Calculated properties

barium thorium silver selenide (Ba₂ThAg₂Se₅) (space group C2/m), (100) face, 12.7 Å slab | HSE03 | ionization energy 4.84 eV
gallium aluminum phosphide (Ga₇AlP₈) (space group Cm), V(P)⁰ (site 1 of 8), 32-site supercell, all Δμ = 0 relative to the elemental phases | r2SCAN+D3(BJ) | formation energy 2.97 eV
thortveitite-type Ca2As2O7 (space group C2/m), (110) surface, 5.5 Å film | HSE06 (remark: doubtful: the cells may differ in a second way, such as a distortion that only some of them made, so their differences needn't come from the stated change) | ionization energy 7.88 eV
strontium ruthenium rhodium phosphide (SrRuRhP₂) (space group I-4m2), (100) face, 3.9 Å slab | LDA | work function 4.41 eV
Sr2CdPAs (space group Cmc21), (110) surface, 12.6 Å film | PBEsol | electron affinity 2.23 eV
Ca₄Sb₂S (space group I-42d), V(S)⁰, 28-atom host supercell | r2SCAN+D3(BJ)-ATM | calculated widest gap near the Fermi level 0.637 eV | calculated gap between filled and empty levels 0.637 eV
Co4Ga3Al (space group P4/mmm), (110) surface, 4.0 Å film | PBEsol | calculated band gap 0.00 eV
yttrium scandium silicide (Y₇ScSi₈) (space group Pmm2), middle impurity pair | r2SCAN | shortest distance between the two Sc atoms 4.250 Å
KScSe2 (space group R-3m), (11-20) surface, 5.9 Å film | r2SCAN+rVV10 | electron affinity 3.01 eV
TiVS3 (space group P21/m), (010) surface, 9.7 Å film | BEEF-vdW (remark: doubtful: it includes the strain energy of another functional's geometry) | surface energy 0.78 J/m2
iron cobalt boride (FeCo₂B) (space group Pnma), (010) face, 9.8 Å slab | HSE06 (remark: doubtful: it includes the strain energy of another functional's geometry) | surface energy 2.29 J/m2
intermetallic SrMg₃Ag₂ (space group P6/mmm) | HSE12 | density of states within about 0.4 eV of the Fermi level 0.417 states/eV per atom
ZnGa4Al5 (space group P2/m), (110) surface, 4.1 Å film | HSE06 | calculated band gap 0.00 eV
intermetallic NdGa₆ (space group P4/nbm), V(Ga)⁰ (5-fold site), supercell of 28 atoms, under gallium-rich conditions | SevenNet-0 (machine-learned potential) | formation energy 0.01 eV
lithium manganese tin selenide (Li₂MnSnSe₄) (space group I-4), V(Sn)⁰, 32-atom host supercell | DD-r2SCANH | calculated widest gap near the Fermi level 0.893 eV | calculated gap between filled and empty levels 0.745 eV | net spin moment of the cell 0.000 μB | largest spin moment on one atom 4.319 μB; vs expt.: undoped Li2MnSnSe4 (orthorhombic): band gap 2.03 eV
In7PAs4Sb2 (space group R3m), neutral As-on-In antisite (site 3 of 7), 42-atom cell, from the pure elements | HSE06 (remark: doubtful: it includes the strain energy of another functional's geometry) | formation energy 1.33 eV
vanadium tantalum niobium carbide (V₃Ta₂NbC₆) (space group P4mm), v(Ta)⁰ (site 2 of 2), 48-site supercell, all Δμ = 0 relative to the elemental phases | PBEsol | formation energy 5.49 eV
zirconium aluminum indium nitride (Zr₁₂Al₅InN₆) (space group P-62m) | PBEsol | volume 16.3 Å³/atom
sodium calcium tantalum oxide (Na₃Ca₂TaO₆) (space group Fddd), V(Ca)⁰, 24-atom host supercell | HSE12s | calculated widest gap near the Fermi level 3.247 eV | calculated gap between filled and empty levels 1.966 eV | net spin moment of the cell 2 μB | largest spin moment on one atom 0.720 μB
Ta5Co (space group C2/m), (100) surface, 4.8 Å film | r2SCAN (remark: doubtful: the cells may be in different spin or electronic states, so their differences needn't come from the stated change) | density of states within about 0.2 eV of the Fermi level 0.806 states/eV per atom
ytterbium platinum germanide (YbPtGe) (space group Pnma), (001) face, 14.9 Å slab | HSE06 (remark: doubtful) | density of states within about 0.2 eV of the Fermi level 0.422 states/eV per atom
rubidium silver cobalt chloride (Rb₂AgCoCl₆) (space group Fm-3m) | DD-r2SCANH (remark: doubtful: the k-points may have missed a band edge, or a crossing of bands) | calculated widest gap near the Fermi level 3.170 eV | calculated gap between filled and empty levels 3.170 eV
hafnium dioxide (HfO₂) (space group C2/m), (010) face, 11.8 Å slab | TM | electron affinity 2.56 eV; vs expt.: HfO2 (phase not stated): electron affinity 2.7 eV
hafnium tantalum tin selenide (HfTaSnSe₆) (space group Cm), Hᵢ⁰, 27-site supercell, all Δμ = 0 relative to the elemental phases | BEEF-vdW (remark: doubtful: it includes the strain energy of another functional's geometry) | formation energy 0.59 eV
Sn₂Ge₃SeTe₄ (space group R3m) | MACE-MPA-0 (machine-learned potential) (remark: without LO-TO splitting) | highest zone-center phonon frequency 172 cm-1
barium palladium indium germanide (BaPd₂InGe) (space group P4/nmm), (100) face, 4.5 Å slab | r2SCAN | calculated band gap 0.00 eV
magnesium cadmium mercury telluride (Mg₂CdHg₄Te₇) (space group R3m), V(Hg)⁰ (site 4 of 4), 42-atom host supercell | TASK | calculated gap between filled and empty levels 0.000 eV
TiPdZnAl (space group F-43m) | PBEsol | lowest optical phonon at the zone centre (negative if imaginary) 121.5 cm⁻¹
InAlRhIrFe₂Hf₂ (space group I2₁2₁2₁) | r2SCAN | mean distance from In to its 8 nearest neighbours 2.747 Å
Zn₂Cd₂S₃Se (space group R3m), V(Cd)⁰ (site 1 of 2), 32-atom host supercell | r2SCAN (remark: doubtful: the moment doesn't fit the electron count, so bands are partly filled on this k-mesh) | net spin moment of the cell 1.555 μB | largest spin moment on one atom 0.249 μB
La2Y2Sc2O9 (space group Cm) | PBEsol | calculated widest gap near the Fermi level 3.733 eV | calculated gap between filled and empty levels 3.733 eV
calcium cadmium oxide (Ca₂CdO₃) (space group Immm), (001) face, 20.0 Å slab | r2SCAN+D3(BJ) | ionization energy 3.49 eV